r2SCAN+rVV10 run on hexagonal WS2(0001) deposited on cubic GaN(111)A finished: work of separation = 0.66 J/m², shortest distance across = 2.65 Å, interface dipole = 0.26 eV
r2SCAN+rVV10 run on P21/m Ir4Si5(001) on F-43m GaAs(100) (remark: this method failed a lab check: work of separation) finished: work of separation = 1.86 J/m²
r2SCAN+rVV10 run on 4H SiC(0001)A deposited on trigonal MgO2H2(0001) finished: work of separation = 0.23 J/m², shortest distance across = 2.30 Å, interface dipole = 0.71 eV
r2SCAN+rVV10 run on cubic Lu2O3(100) deposited on pyrochlore La2Sn2O7(100) finished: work of separation = 3.15 J/m²
r2SCAN+rVV10 run on R-3m As(0001) on P3221 SiO2(01-11) (remark: this method failed a lab check: work of separation) finished: work of separation = 0.23 J/m²
r2SCAN+rVV10 run on rock-salt TbAs(100) deposited on cubic Cu3NbSe4(100) (remark: this method failed a lab check: work of separation) finished: work of separation = 0.85 J/m²
r2SCAN+rVV10 run on 4H SiC(11-20) deposited on cubic In2O3(100) finished: work of separation = 1.97 J/m², interface dipole = 0.30 eV
r2SCAN+rVV10 run on orthorhombic BaAu2P4(001) deposited on TiO2(110) [P4_2/mnm] finished: work of separation = 0.68 J/m², shortest distance across = 2.61 Å, interface dipole = -2.54 eV
r2SCAN+rVV10 run on cubic CoSi2(111) deposited on cubic Si(111) (remark: this method failed a lab check: work of separation) finished: work of separation = 2.91 J/m²
r2SCAN+rVV10 run on SiO2(100) [I-42d] deposited on cubic SnF3(110) finished: work of separation = 1.19 J/m², interface dipole = -0.16 eV
r2SCAN+rVV10 run on tetragonal TaAs(001) deposited on ferroelectric orthorhombic HfO2(100) (remark: this method failed a lab check: work of separation) finished: work of separation = 1.60 J/m²
r2SCAN+rVV10 run on LiTaO3(11−20) covered by Ni(001) (remark: this method failed a lab check: a work of adhesion's change between two substrates) finished: work of separation = 1.65 J/m², work of adhesion (at most twice the metal's surface energy) = 1.65 J/m², contact angle = 116 degrees